DFT results

LAK on r2SCAN geometries run on amorphous InGaZnO4 (cooled at 3 K/ps), Zn atom (bonded to 4 O; 3.17 Å from the defect) at an O vacancy holding two H (charge +2; as one H on metal and a hydroxyl; the missing O was bonded to 1 In, 1 Ga and 2 Zn; nearest metals Ga at 1.9 Å, Zn at 2.1 Å, Zn at 2.5 Å, In at 2.6 Å and Ga at 3.5 Å) (remark: such values missed their lab check; a learned potential made the glass; includes a lasting rearrangement of the glass) finished: QCC C_Q for Zn-67 = -32.5 MHz
PBE0-D3(BJ)//ωB97X-D3(BJ) run on the gas-phase ligand exchange Pt(MeCp)(CH3)3 + SiH2I2 → Pt(MeCp)(CH3)2I + SiH2ICH3 (remark: not checked against measurements; part of the path wasn't followed, so the barrier may be higher) finished: ΔH‡ (298 K, singlet path, vs. separated reactants) = 117.4 kJ/mol
r2SCAN+rVV10 run on EtSH adsorbed on amorphous SiO2 with 4.1 F per nm², non-dissociative adsorption, θ = 0.69 nm⁻² (remark: not checked against measurements; one small patch, and a learned potential made the glass; the surface is metastable, as it has a lower form) finished: binding energy to the surface (negative if bound) = -0.45 eV
rev-vdW-DF2 run on SiH2F adsorbed on Si-terminated t-MoSi2(112) finished: net Bader charge of the adsorbate = -0.01 e, Δφ on adsorption at 1.24 nm² per adsorbate = 0.28 eV, top harmonic vibrational frequency of the adsorbed species = 2139 cm^-1
DFT-HSE06 run on tetragonal (P42/nmc) Hf0.5Zr0.5O2:Ni with Ni at a cation-site fraction of 9.38% and compensating V_O at an O-site fraction of 4.69%, σ = 0, single SQS configuration, Zr15Hf14Ni3O61 (remark: not checked against measurements; the tetragonal cell is distorted, and is tetragonal only on average) finished: shortest edge length of the pseudo-cubic unit cell = 5.063 Å, intermediate-length cell edge in the pseudocubic setting = 5.065 Å, longest pseudocubic lattice constant = 5.132 Å
optB88-vdW//rev-vdW-DF2 run on reaction CpH* → (Cp)* + H* on Si-terminated PtSi(011) (axes b < a < c) (remark: not checked against measurements) finished: reaction energy E_rxn, non-interacting separate adsorbates = 0.38 eV
r2SCAN-D4//PBE0-D3(BJ) run on gas-phase reaction BMe2(nBu) → BMe2 + nBu (remark: not checked against measurements) finished: bond-breaking enthalpy at 298 K = 383.9 kJ/mol
optB88-vdW//r2SCAN+rVV10 run on clean (0001) facet of Ru, reaction [C4H10O3P]H* + Hf(MeCp)2Me(OMe) → [C4H10O3P]Hf(MeCp)2(OMe)* + CH4 (Hf(MeCp)2Me(OMe) = methoxo(methyl)bis(methylcyclopentadienyl)hafnium) at a full inhibitor layer of butylphosphonic acid (bound by BuPO3H2 → PC4H10O3* + ½ H2; 5.7 per nm²), simulation cell cross-section 1.57 nm² (remark: not checked against measurements; from a constrained structure, not a true saddle; its electronic state is in doubt; the reference layer relaxed to a lower form) finished: transition-state energy relative to the separated reactants = 5.78 eV, surface reaction barrier starting from the adsorbed state = 6.68 eV
r2SCAN+rVV10 run on AlMe3 adsorbed on Ge(111), with one H on each top Ge atom, coverage 0.80 per nm², intact (remark: not checked against measurements; counts from the monomer, though the vapour can be largely dimers) finished: binding energy to the surface (negative if bound) = -0.45 eV
ωB97M-V//PBE0-D3(BJ) run on gaseous TiBr2 finished: spin multiplicity of the ground state = 3
ωB97M-V//ωB97X-D3(BJ) run on PtBr2⁺ + CO dissociation channel of isolated PtBr2(CO)⁺ (remark: not checked against measurements; a ground state's spin is unsure) finished: D(0 K) = 2.15 eV
r2SCAN+rVV10 run on ZrO2 in the tetragonal P42/nmc structure with Y replacing 6.25% of the cations and F replacing 3.12% of the anions, σ = 0, single SQS configuration, Zr30Y2O62F2 (remark: this method missed its lab check) finished: energy relative to the polar orthorhombic Pca2_1 phase = 26.2 meV per formula unit
DFT-r2SCAN run on lanthanum-doped wurtzite Al0.75Sc0.25N (8.33% of cation sites), (0001) film, +3% epitaxial strain, one Al32Sc12La4N48 SQS supercell (remark: the same calculation in r2SCAN+rVV10 missed its lab check) finished: electronic dielectric constant in the basal plane = 5.30, ε∞ (E ∥ c) = 5.47
DFT-r2SCAN run on a-InGaZnO (In:Ga:Zn = 2:2:1), O atom (bonded to 2 In and 1 Zn; 3.06 Å from the defect) at interstitial H (charge -1; as H on metal; nearest metals Zn at 1.6 Å, In at 2.3 Å, In at 2.6 Å, Ga at 3.4 Å and In at 3.6 Å) (remark: not checked against measurements; a learned potential made the glass; usually not the lowest form at this charge; without the cell's charged background, about 0.2 eV higher per unit of positive charge; with the core hole its sign may differ) finished: O 1s binding energy shift in the initial-state approximation, relative to the O mean in the pristine film = -0.19 eV, change in the atom's initial-state O 1s binding energy on introducing the defect = 0.08 eV
DFT-r2SCAN run on HfO4Zr [P21], Cu in an interstitial position, ordered alloy finished: nearest-neighbour Cu–O distance, charge state +3 = 1.81 Å, nearest-neighbour Cu–O distance, charge state -1 = 1.99 Å
scalar-relativistic r2SCAN run on single gas-phase pair of neutral N and K atoms, lowest-lying state found, unrestricted orbitals finished: expectation value of S² at a separation of 0.35 Å = 0.00, expectation value of S² at a separation of 0.4 Å = 0.00, expectation value of S² at a separation of 0.45 Å = 0.00, expectation value of S² at a separation of 0.5 Å = 0.00, expectation value of S² at a separation of 0.6 Å = 0.00, expectation value of S² at a separation of 0.7 Å = 0.00